H transfer from adsorbed (CH3)2NNH2 to the surface, leaving adsorbed CH3N(CH2)NH2, on Ru(0001) already bearing 1.9 MeCp ligands per square nanometer, periodic surface cell of 1.59 square nanometres; optB88-vdW//rev-vdW-DF2 (remark: the same calculation in rev-vdW-DF2 missed its lab check on clean surfaces' barriers; any barrier to entering the layer is left out); apparent activation barrier, referenced to the gas-phase reactant: -0.62 eV
WSi2(112) surface reaction SiH3Cl* → SiH3* + Cl* (tetragonal structure, Si-terminated slab, 14.5 at./nm² of preadsorbed Si), periodic surface cell of 1.24 square nanometres; rev-vdW-DF2 (remark: this method missed its lab check on clean surfaces' barriers; the search may have missed a lower arrangement of the layer); apparent activation barrier, referenced to the gas-phase reactant: -0.01 eV; coverage-induced shift of the transition-state energy from its clean-surface value, both relative to the gas phase: 0.05 eV
the reaction Ir(acac)3* → Ir(CH3C(O)CC(CH3)O)(acac)2* + H* on Ir(211) precovered with 1.1 acac per nm², 1.82 nm² cell, acac: acetylacetonate; r²SCAN+rVV10//rev-vdW-DF2 (remark: the same calculation in rev-vdW-DF2 missed its lab check on clean surfaces' barriers; any barrier to entering the layer is left out); apparent activation barrier, referenced to the gas-phase reactant: -2.39 eV
the reaction Mo(N(CH3)2)4* → Mo(CH3NCH2)(N(CH3)2)3* + H* on Mo(110) precovered with 5.7 CH3 per nm², 1.75 nm² cell; RPBE//rev-vdW-DF2 (remark: any barrier to entering the layer is left out); apparent activation barrier, referenced to the gas-phase reactant: 3.91 eV
O transfer from adsorbed HCOOH to the surface, leaving adsorbed CHOH, on Rh(211) already bearing 1.7 MeCp ligands per square nanometer, periodic surface cell of 1.78 square nanometres; optB88-vdW//rev-vdW-DF2 (remark: the same calculation in rev-vdW-DF2 missed its lab check on clean surfaces' barriers; the layer has a lower arrangement that the search missed; any barrier to entering the layer is left out); apparent activation barrier, referenced to the gas-phase reactant: -0.23 eV
bond cleavage in AlH(CH3)2* yielding AlH(CH3)* and CH3* on the Al-terminated θ-CuAl2(001) facet with a pre-existing Cl adlayer of 9.6 atoms per nm², periodic surface cell of 1.46 square nanometres; r²SCAN+rVV10//rev-vdW-DF2 (remark: the same calculation in rev-vdW-DF2 missed its lab check on clean surfaces' barriers; the layer has a lower arrangement that the search missed; the barrier may be too high, as the path starts above the reactants' lowest state; the surface itself rearranges; the layer rearranges into a higher form than its reference, and a lower one may exist; may include a further rebuilding of the surface; any barrier to entering the layer is left out); apparent activation barrier, referenced to the gas-phase reactant: -0.08 eV
reaction Sc(Me-amd)Cp2* → Sc(CH3NC(CH3)NCH2)Cp2* + H* on Al/Sc-terminated Al3Sc(111) precovered with 2.0 (Cp) per nm², 2.03 nm² cell, Me-amd: N,N'-dimethylacetamidinate; rev-vdW-DF2 (remark: this method missed its lab check on clean surfaces' barriers; any barrier to entering the layer is left out); apparent activation barrier, referenced to the gas-phase reactant: 0.10 eV
SiH2Cl2* dissociation to SiH2Cl* and Cl* on the Ni/Si-terminated NiSi(111) surface at a preadsorbed CH2CHCH2 coverage of 1.7 nm⁻², periodic surface cell of 1.16 square nanometres; rev-vdW-DF2 (remark: this method missed its lab check on clean surfaces' barriers; any barrier to entering the layer is left out; the saddle is mainly another motion than the bond's breaking); apparent activation barrier, referenced to the gas-phase reactant: -0.36 eV